DFT results

PBE predicts that NbVN2 (space group Pmm2) (-0.8% biaxial strain in the (001) plane) has a volume of 9.7 Å³/atom.
LDA predicts that InBN₂ (space group P-6m2, no. 187) has an energy of formation of 0.81 eV/atom.